crystal & space group & case & theory & remark & result \\
\hline
amorphous oxide of Ga and Zn in the atomic ratio 1:1 & - & Zn atom (neighbours O at 1.97, 1.98 and 2.06 Å; H at 1.62 Å; nearest metal Ga at 3.02 Å; 1.62 Å from the defect) at interstitial H (charge -1; as H on metal; nearest metals Zn at 1.6 Å, Zn at 1.7 Å, Ga at 3.2 Å, Ga at 3.2 Å and Ga at 3.5 Å) & HSE06 ΔSCF on r2SCAN geometries & not checked against measurements; a learned potential made the glass; usually not the lowest form at this charge; includes a lasting rearrangement of the glass; without the cell's charged background, about 0.2 eV higher per unit of positive charge & ΔBE(Zn 2p) relative to the Zn mean in the defect-free film 0.07 eV \\
titanium disilicide & Fddd & isolated 0.62 nm thick (010) slab, with a the shortest axis and c the longest, 9 atomic layers, both faces Si-terminated and cut 0.72 Å above the next Ti layer, with 4.9 H atoms/nm² adsorbed in an ordered layer on the top face & PBEsol on rescaled r2SCAN geometries & this method missed its lab check on elements' work functions & electron work function W, mean of the top and bottom sides 4.57 eV \\
reaction HCl* → Cl* + H* on Si-terminated IrSi(011) (axes b < a < c) precovered with 8.9 Cl per nm² & - & 1.57 nm² cell & optB88-vdW//rev-vdW-DF2 & not checked against measurements & ΔE_rxn (species adsorbed separately) -0.62 eV \\
the reaction Hf(NH3)CpCl* → Hf(NH3)(Cp)* + Cl* on Hf/N-terminated HfN(100) & - & - & optB88-vdW//rev-vdW-DF2 & the same calculation in rev-vdW-DF2 missed its lab check & Ea from the adsorbed reactant 0.47 eV \\
CH4(ads) → CH3(ads) + H(ads) on Si-terminated Mo3Si(110) at a CH3 precoverage of 7.4 nm⁻² & - & 1.35 nm² cell & harmonic transition-state theory on RPBE//rev-vdW-DF2 & the layer rearranges into a lower form than its reference; the layer has a lower arrangement that the search missed; the barrier may be too high, as the path starts above the reactants' lowest state; the layer rearranges into a higher form than its reference, and a lower one may exist & log10 of the reverse rate coefficient in s⁻¹ per surface site at 300 °C, for unit coverages of the reacting species 9.3 \\
polar orthorhombic (Pca21) ZrO2 & - & (011) film at -1% biaxial strain, uniform polarization reversal through the tetragonal structure & r2SCAN+rVV10 & - & average anion displacement relative to the cations 0.590 angstrom; effective charge per anion over the polarisation reversal path -1.98 e \\
amorphous oxide with a metal composition of In:Ga:Zn = 1:2:1 & - & Ga atom (bonded to 4 O; 3.98 Å from the defect) at an O vacancy holding one H (charge -1; as H on metal; the missing O was bonded to 1 In and 2 Ga; nearest metals Ga at 1.9 Å, In at 2.0 Å, Ga at 2.5 Å, Zn at 2.7 Å and In at 3.1 Å) & r2SCAN meta-GGA & such values missed their lab check; a learned potential made the glass; metals trap two of the electrons, and in HSE06 such forms are almost never as stable as charge +1; includes a lasting rearrangement of the glass & ⁷¹Ga C_Q -11.9 MHz; quadrupolar asymmetry 0.84 \\
palladium interstitial embedded in the layer of an unsupported 2H-MoSe2 monolayer & - & - & dielectric-dependent range-separated hybrid r2SCAN & a charge is only barely stable & favored charge state with the Fermi energy at the gap centre 0.00 e; upper end of the range of stable charges 2 e; most negative stable charge state -1 e \\
Mo & Im-3m & cleavage through a sheet of Si on Mo sites in the (100) plane, 2.52 Si per nm² or 1 per 4 primitive cells of the plane, neutral cell, cut between atomic planes 1.58 Å apart & r2SCAN meta-GGA & r2SCAN probably overstates the clean faces' magnetism & decohesion stress at 2.2 Å opening without atomic relaxation 11.1 GPa \\
α-cristobalite SiO2(101) with 4.9 single silanols per nm² & - & gain peak (mostly the symmetric C-H stretch of CH3 bonded to N) in the infrared difference spectrum (after less before, reacting groups only, field normal to the surface, 20 cm-1 line width) of the step O-H* + Mo(NMe2)4 → O-Mo(NMe2)3* + HNMe2, 1.6 nm² cell & r2SCAN+rVV10 & such values missed their lab check in r2SCAN+rVV10; the product may have lower forms & harmonic vibrational frequency 2957 cm⁻¹ \\
amorphous oxide with a metal composition of In:Ga:Zn = 3:2:1 & - & O atom (bonded to 1 In, 1 Ga and 2 Zn at 1.83 to 2.21 Å), defect-free, quenched sample 8 & HSE06 on r2SCAN geometries & such values missed their lab check; a learned potential made the glass & C_Q (e²qQ/h) of ¹⁷O -4.22 MHz \\
titanium trialuminide & I4/mmm & K diffusion via vacancies, on Al's site, paired with a vacancy of Al & optB86b-vdW on r2SCAN geometries & not checked against measurements; activation energies built on it missed their lab check & activation energy for migration within the (001) plane 1.60 eV; upper bound on the 3D migration barrier 2.20 eV; highest saddle-point energy for solute jumps, relative to the most stable solute–vacancy pair 1.60 eV \\
In–O bond cleavage in InF2(H2O)-OIn(OH)2(H2O) (a cluster model of In2O3) by H2O2 in aqueous solution with the reagent's O–O bond left intact & - & 3 further explicit waters, etchant at 1 mol/L, a path on which the metal first binds the new group & LC-ωPBE-D3(BJ)/SMD//B3LYP-D4 & this method missed its lab check; the change with temperature is unreliable; a structure keeps a stray imaginary mode; the metal has fewer neighbors than in many solids, so may react far more easily than its film; the metal may hold too few waters; ωB97M-V's barriers on metals are below measured ones; forms with a further bridge, which can be much lower, were left out & log10 of the Eyring rate constant per bond (s⁻¹) at 80 °C and 1 M etchant 6.4 \\
zinc-blende gallium monophosphide & - & complex of a vacant Ga site and N on the P site, charge -2, spin 1/2, about C1 symmetry, nucleus: P with 3 Ga at 2.34 to 2.37 Å, with the most spin & HSE06 hybrid DFT & the isotropic part lacks core polarization & isotropic hfcc a(³¹P) 553 MHz; ³¹P anisotropic hyperfine coupling constant b (A∥ = a + 2b) 140 MHz \\
amorphous In-Ga oxide (In:Ga = 2:1) & - & O atom (neighbours Ga at 1.87 Å (which has 3 O), In at 2.14 Å (5 O), In at 2.25 Å (5 O), In at 2.33 Å (6 O); 2.59 Å from the defect) at an O vacancy (charge +1; the missing O was bonded to 2 In and 1 Ga; nearest metals Ga at 1.8 Å, In at 2.1 Å, In at 2.3 Å, In at 3.2 Å and Ga at 3.3 Å) & HSE06 on r2SCAN geometries & not checked against measurements; a learned potential made the glass; the structure isn't a minimum in HSE06; it may ionize in a larger cell; this form is never the stable one in HSE06 & isotropic component of the ¹⁷O hyperfine tensor -71.7 MHz; principal value of A(¹⁷O) with the smallest magnitude -61.5 MHz; intermediate-magnitude principal value of the ¹⁷O hyperfine tensor -61.8 MHz; principal ¹⁷O HFCC (largest in magnitude) -92.0 MHz \\
m-hafnium(IV) oxide & - & complex of Zr on the Hf site and Ta on the Hf site, charge -1, spin 1, about C1 symmetry, nucleus: Zr with 7 O at 2.06 to 2.29 Å, part of the defect, 3.33 Å from the atom with the most spin & HSE06 hybrid DFT & - & spin density integrated over the atom's Voronoi cell 0.062 electrons; l = 0 projected spin population in the atom's PAW sphere 0.004 electrons; d contribution to the site's PAW-sphere spin magnetisation 0.045 electrons \\
tungsten deposition via W(CH3)6(g) + 3 H2(g) → W(s) + 6 CH4(g) & - & - & rev-vdW-DF2 & this method missed its lab check, putting depositions too far uphill & reaction energy (electronic) -7.24 eV; ΔrG at 200 °C, pi = 1 bar for every gas -8.08 eV; ΔrG at 300 °C, pi = 1 bar for every gas -8.34 eV; ΔrG at 400 °C, pi = 1 bar for every gas -8.58 eV \\
hydrogen-terminated InN(0001) surface & - & reaction AlCH3(g) + H* → AlH(CH3)* (insertion in a surface bond) at a surface In atom, H on three top atoms in four, 1.30 nm² cell & transition-state theory on RPBE//r2SCAN+rVV10 & not checked against measurements; a carrier lies partly on the slab's underside & log10 of the rate coefficient in s⁻¹ for crossing the barrier out of the adsorbed state at 400 °C 10.6; log10 of the rate coefficient in s⁻¹ for crossing the barrier out of the adsorbed state at 550 °C 11.2; log10 of the rate coefficient in s⁻¹ for crossing the barrier out of the adsorbed state at 700 °C 11.6 \\
amorphous oxide of In and Zn in the atomic ratio 5:1 & - & O atom (bonded to 2 In and 1 Zn; 2.92 Å from the defect) at an O vacancy holding two H (charge 0; as two H on metals; the missing O was bonded to 2 In and 1 Zn; nearest metals Zn at 1.9 Å, In at 2.2 Å, In at 2.4 Å, Zn at 3.2 Å and In at 3.4 Å) & LAK on r2SCAN geometries & such values missed their lab check; a learned potential made the glass; the structure isn't a minimum in HSE06; the sign means little, as η is near 1 & C_Q (e²qQ/h) of ¹⁷O -4.04 MHz \\
gas-phase proton-transfer reaction Ti(NH2)3Cl + NH3 → Ti(NH2)4 + HCl & - & - & CCSD(T)//ωB97X-D3(BJ) & the same calculation in ωB97M-V missed its lab check on transition metals' reaction enthalpies & 298 K reaction enthalpy 99.2 kJ/mol \\
cubic yttrium sesquioxide & Ia-3 & Fe on the Y site, in its lowest form at each charge & r2SCAN meta-GGA & not checked against measurements & (+/0) donor level above the valence band 0.81 eV; linear pressure coefficient of ε(+1/0) − E_VBM 17 meV/GPa; shift per unit pressure of the (+1/0) trap depth measured from the conduction band edge, EC − ET 10 meV/GPa \\
carbon substituted on a Si site at the CSL interface between C54-type TiSi2(001) and bcc Ta(110) & - & substituting on the most compressed Si site, one solute atom per 1.18 nm², matched at 6:15 surface cells, rotated by 10.7°, Ta strained by 1.6% and 0.2%, with a the shortest axis and c the longest & r2SCAN meta-GGA & not checked against measurements; an idealized interface, with no sites tried inside the Ta; it has split into two defects; the solute relaxes over 1 Å off that site & segregation energy from its most stable form, off the lattice sites beside an empty Si site, in bulk TiSi2 (negative if bound) -3.37 eV \\
molybdenum monophosphide & P-6m2 & F interstitial, most stable site, F next to 3 Mo and 6 P, F taken from F2 gas & r2SCAN+rVV10 on rescaled r2SCAN geometries & not checked against measurements & dissolution energy neglecting zero-point vibrations 0.52 eV; ΔE_sol (with r2SCAN ZPE correction) 0.58 eV \\
reactant complex of the gas-phase abstraction Rh(Me-amd)(CO)2 + Br → Rh(CH3NC(CH2)NCH3)(CO)2 + HBr & - & doublet; Me-amd: N,N'-dimethylacetamidinate & ωB97X-D3(BJ) & - & entropy with respect to the infinitely separated reactants (298 K, 1 bar) -129.9 J/(mol K); length of the extra rhodium-bromine bond connecting the two reaction partners 2.58 angstrom; Mayer bond index of the additional Rh–Br bond joining the two reactants 0.86; Hirshfeld charge of the first reactant fragment 0.36 e; spin density summed over the first reactant's atoms 0.75 \\